DFT results

Calculations on ZrNbWPd (Immm) (-2% uniaxial strain along [010]) with PBEsol yield a density of states within about 0.2 eV of the Fermi energy of 0.726 states/eV per atom, an E_strain of 3.541 meV per atom and an axial stress under uniaxial loading (tensile positive) of -3.569 GPa.
With PBEsol, we obtain for NaRbTa2S4 (P-3m1, No. 164) a formation energy from the elements of -1.21 eV/atom.
Calculations on Sc4AsP2Te (Cmmm, No. 65) with MS0 yield a density of states within about 0.2 eV of the Fermi energy of 0.244 states/eV per atom.
Calculations on SrAu2GaSn (I-4m2, No. 119) with vdW-DF2 (remark: doubtful: it relaxed to a cell whose proportions differ from the given one's by over 8%) yield a formation energy from the elements of -0.54 eV/atom.
With PBEsol, we obtain for Zn7Se4S2Te (Cm, No. 8) an electron band mass of 0.11 mₑ.
With evGW@r2SCAN, we obtain for SrCaMgSe3 (C2/c) a computed Eg of 4.00 eV.
Experimentally, NaAlO2 (Pna21) has a formation enthalpy of -1137.3 kJ/mol (298 K). Calculations on alpha-sodium aluminum dioxide with PBEsol yield a formation energy from the elements of -2.61 eV/atom.
With HSE06, we obtain for Be2Zn3S3Te2 (R3m, No. 160) a V/N of 21.0 A^3/atom.